DFT results

Task: estimate the transition-state theory on HSE06-D3(BJ)//r2SCAN+rVV10 (no better than guessing on published processes) result for the initial uptake of tricarbonyl(trimethylenemethane)ruthenium after the inhibitor butylphosphonic acid (100 Pa; a full layer wherever it stays) on H-passivated Si(100)-2×1 surface (one H per dimer atom) relative to amorphous SiO2 with 4.1 OH groups per nm² (precursor at 10 Pa) (remark: r2SCAN+rVV10 missed its lab check on sticking probabilities; first steps on ideal surfaces, not a film's selectivity; one patch of a glass that a learned potential made; the reference surface relaxed to a lower form; the slab has a lower form; this approach missed its lab check on selectivity; uptake on H-terminated Si is rough; uptake on SiO2 may be too high).
Answer: log10 of the uptake rate on H-terminated Si over that on SiO2 (150 °C) 4.6, log10 of the uptake rate on H-terminated Si over that on SiO2 (250 °C) 4.2 and log10 of the uptake rate on H-terminated Si over that on SiO2 (350 °C) 3.8